Simulation summary

Compound & Symmetry & Case & Functional & Remark & Result \\
\hline
V$_{2}$Bi$_{4}$O$_{11}$ & P$\bar{1}$ & - & r2SCAN & - & highest polar LO phonon frequency 955 cm⁻¹ \\
NiSrC$_{2}$ & Amm2 & holes & r2SCAN + SOC & The undoped crystal's own electrons and holes change the coefficient by 10 μV/K or more up to 10¹⁹ per cm³ at 300 K, up to 10²⁰ at 600 K and up to 10²¹ at 900 K, and the second set's often at heavier doping and lower temperature too. Those values, of which some even have their sign reversed, hang on the gap, and on giving electrons and holes the same relaxation time. r2SCAN usually makes a gap too narrow. HSE06 gives these bands a gap of 0.51 eV & maximum power factor per unit relaxation time (PF/τ) at room temperature 8.3 ×10¹⁰ W/(m K² s); maximum power factor per unit relaxation time (PF/τ) at 600 K 26 ×10¹⁰ W/(m K² s); maximum power factor per unit relaxation time (PF/τ) at 900 K 39 ×10¹⁰ W/(m K² s) \\
CrB-type ScSi & Cmcm & - & r2SCAN & - & avg. on-site spring constant k of Sc 132 N/m; avg. on-site spring constant k of Si 153 N/m \\
perovskite SnCaO$_{3}$ & - & O 1s core level, reference: IrO2, in space group 136 & r2SCAN & - & core-level binding energy referenced to the VBM 527.72 eV; ΔBE -2.28 eV; initial-state shift -3.98 eV; final-state contribution to the core-level shift 1.70 eV \\
In$_{2}$BiS$_{4}$ & Imma & - & r2SCAN+rVV10 & - & heat of formation -0.55 eV/atom \\
Ru$_{2}$Bi$_{2}$O$_{7}$ pyrochlore & - & O 1s core level, reference: IrO2, in space group 136 & r2SCAN & - & binding energy E$_{B}$ (E$_{F}$ = 0) 529.30 eV; ΔBE -0.70 eV; initial-state shift -0.78 eV; final-state contribution to the core-level shift 0.09 eV \\
PdAu2Zn2 & R-3m & - & r2SCAN & - & plasma frequency along the a axis 7.6 eV; ω$_{p}$ (E ∥ c) 5.1 eV \\
VMgO$_{3}$ & Cmcm & - & r2SCAN+U & - & specific heat (300 K) 0.728 J g⁻¹ K⁻¹ \\
ScAgCa$_{2}$Te$_{4}$ & P2/m & - & r2SCAN + SOC & The undoped crystal's own electrons and holes change the coefficient by 10 μV/K or more up to 10¹⁹ per cm³ at 600 K and up to 10²⁰ at 900 K, and the second set's often at heavier doping and lower temperature too. Those values, of which some even have their sign reversed, hang on the gap, and on giving electrons and holes the same relaxation time. r2SCAN usually makes a gap too narrow. HSE06 gives these bands a gap of 0.77 eV & undoped Seebeck coefficient along the third-best conducting direction at room temperature 553 μV K⁻¹; undoped Seebeck coefficient along the third-best conducting direction at 600 K 385 μV K⁻¹; undoped Seebeck coefficient along the third-best conducting direction at 900 K 310 μV K⁻¹ \\
AgSbF$_{6}$ & Ia$\bar{3}$ & electrons & HSE06 + SOC & - & thermoelectric power (TEP) at room temperature with doping of 1e+18 per cubic centimetre -419 μV K⁻¹; thermoelectric power (TEP) at room temperature with doping of 1e+19 per cubic centimetre -228 μV K⁻¹; thermoelectric power (TEP) at room temperature with doping of 1e+20 per cubic centimetre -76 μV K⁻¹ \\
SrInAlTe4 & P4/nbm & at 300 K & r2SCAN+rVV10 & - & κ$_{lat}$ 1.8 W m-1 K-1; κ$_{L}$ (isotopically pure) 1.8 W m-1 K-1; lattice thermal conductivity including grain-boundary scattering (100 nm grains) 1.2 W m-1 K-1; lattice thermal diffusivity 1.6 mm²/s; C$_{V}$ 1.14 MJ/(m³ K); heat-capacity-weighted anharmonic phonon linewidth as a percentage of frequency 1.5 \\
Fe$_{2}$ZnF$_{6}$ & P4$_{2}$/mnm & - & r2SCAN+U & - & avg. on-site spring constant k of Zn 172 N/m; avg. on-site spring constant k of Fe 191 N/m; avg. on-site spring constant k of F 107 N/m \\
BeCdGe2As4 & I-4 & - & r2SCAN & - & max. EO coefficient r$_{ij}$ 3.52 pm/V; (n³r)_max 166 pm/V; maximum n³r/ε with ε along the applied field 11.2 pm/V \\
Bi$_{2}$Sr$_{3}$Se$_{6}$ & R$\bar{3}$m & - & r2SCAN+rVV10 and r2SCAN & - & conduction-band Fröhlich electron–phonon coupling constant 1.33; e⁻ polaron binding energy 24 meV; electron polaron effective mass 0.38 m_0; average LO phonon energy 18 meV \\
Ag$_{2}$Ba$_{2}$TeSF$_{2}$ & P4mm & holes & r2SCAN + SOC & - & maximum power factor per unit relaxation time (PF/τ) at room temperature 5.4 ×10¹⁰ W/(m K² s); maximum power factor per unit relaxation time (PF/τ) at 600 K 16 ×10¹⁰ W/(m K² s); maximum power factor per unit relaxation time (PF/τ) at 900 K 30 ×10¹⁰ W/(m K² s) \\
FeAs4 & C2/m & at 600 K & r2SCAN & - & cutoff frequency for 50% of the phonon heat transport 88 cm⁻¹; cutoff frequency for 90% of the phonon heat transport 183 cm⁻¹ \\